Pd3C2 (space group P-31m, #162)
functional: r2SCAN meta-GGA
density: 8.60 g/cm³
energy above competing phases: 184 meV/atom
cohesive energy: 5.32 eV/atom
states at Fermi level: 0.82 per eV per atom